DFT results

crystal	functional	remark	result
CH3CH2CH2CH2(ads) → CH3CH2CHCH2(ads) + H(ads) on the Rh(100) surface	harmonic transition-state theory on RPBE//rev-vdW-DF2	-	log10 of the forward rate coefficient in s⁻¹ at 200 °C 10.8; log10 of the forward rate coefficient in s⁻¹ at 300 °C 11.2; log10 of the forward rate coefficient in s⁻¹ at 400 °C 11.4; log10 k_b (s⁻¹ per site, unit coverages) at 300 °C 8.1
reaction Zr(MeCp)(CH3)* → Zr(CH3)* + (MeCp)* on Al-terminated D023-ZrAl3(110)	r²SCAN+rVV10//rev-vdW-DF2	the same calculation in rev-vdW-DF2 missed its lab check	activation barrier relative to the adsorbed reactant 2.63 eV